Computed values

Fe3IrPtNi [P4mm], cell parameters taken from Fe3CoPtNi by PBEsol -> density of states N(E) averaged over approximately EF ± 0.2 eV 1.219 states/eV per atom, spin polarization near the Fermi level -24.90 %, maximum local spin moment 2.705 μB
Nb [Im-3m] by LAK -> density of states N(E) averaged over approximately EF ± 0.2 eV 1.494 states/eV per atom, ⟨vF⟩ 5.577 10⁵ m/s
YAg2 [I4/mmm] by PBEsol -> density of states N(E) averaged over approximately EF ± 0.2 eV 0.403 states/eV per atom, ⟨vF⟩ 5.816 10⁵ m/s, Drude plasma energy ħω_p averaged over directions 4.574 eV, Drude ħω_p (ab-plane component) 4.771 eV, intraband plasma energy for polarisation parallel to the c axis 4.153 eV, orientationally averaged ρλ figure of merit 15.81 10⁻¹⁶ Ω m²
CoNiGeSi [Pmm2], -1.2% (010) biaxial strain by PBEsol -> density of states N(E) averaged over approximately EF ± 0.2 eV 0.514 states/eV per atom, ⟨vF⟩ 3.173 10⁵ m/s, total energy per atom referenced to zero strain 2.295 meV per atom, direction-averaged in-plane stress σip (positive for tension) -2.942 GPa
Ag3CuSn4 [P-3m1] by PBE -> density of states N(E) averaged over approximately EF ± 0.2 eV 0.383 states/eV per atom
ordered Sn0.4Ge0.2Si0.4 [Imm2] by LDA -> density of states N(E) averaged over approximately EF ± 0.2 eV 0.043 states/eV per atom
Co2P [Fm-3m] by PBE -> density of states N(E) averaged over approximately EF ± 0.2 eV 0.557 states/eV per atom, ⟨vF⟩ 4.652 10⁵ m/s, Voigt–Reuss–Hill shear modulus 112.0 GPa, Young's modulus (Voigt–Reuss–Hill average) 288.0 GPa, C11 427.5 GPa, C12 122.5 GPa
ordered HgTe0.5S0.5 [Fmmm], under 4 GPa by PBEsol -> density of states N(E) averaged over approximately EF ± 0.2 eV 0.427 states/eV per atom
GaSbSe3, 2D slab by PBEsol -> density of states N(E) averaged over approximately EF ± 0.2 eV 0.309 states/eV per atom
ZrW2TiSi4 [Pmm2], ε_biax = +1% in the (100) plane, all other strains zero by PBE -> density of states N(E) averaged over approximately EF ± 0.2 eV 0.465 states/eV per atom, total energy per atom referenced to zero strain 3.945 meV per atom, direction-averaged in-plane stress σip (positive for tension) 3.883 GPa
Hg3PSb [Pmm2] by r²SCAN -> density of states N(E) averaged over approximately EF ± 0.2 eV 0.311 states/eV per atom
ordered Hf0.5Ti0.5N [P-6m2], uniaxial strain ∥ [1-100]: -1% by PBE -> density of states N(E) averaged over approximately EF ± 0.2 eV 0.290 states/eV per atom, total energy per atom referenced to zero strain 1.561 meV per atom, applied uniaxial stress (σ > 0 for tension) -4.574 GPa
Si3C2 [R3m], -3% (0001) biaxial strain by rev-vdW-DF2 -> density of states N(E) averaged over approximately EF ± 0.2 eV 0.119 states/eV per atom, total energy per atom referenced to zero strain 17.40 meV per atom, direction-averaged in-plane stress σip (positive for tension) -8.707 GPa
Ti2ZnSn [Pmmm] by PBEsol -> density of states N(E) averaged over approximately EF ± 0.2 eV 0.764 states/eV per atom, ⟨vF⟩ 3.233 10⁵ m/s, Voigt–Reuss–Hill shear modulus 61.96 GPa, Young's modulus (Voigt–Reuss–Hill average) 158.2 GPa, Hill-averaged Poisson ratio 0.277, longitudinal acoustic velocity (polycrystalline average) 5.372 km s⁻¹
cubic SrNbO3 by optB88-vdW (remark: doubtful) -> density of states N(E) averaged over approximately EF ± 0.2 eV 0.251 states/eV per atom
LiPt4Au2Cd [Pmmm], +1.2% (001) biaxial strain by r²SCAN -> density of states N(E) averaged over approximately EF ± 0.2 eV 0.417 states/eV per atom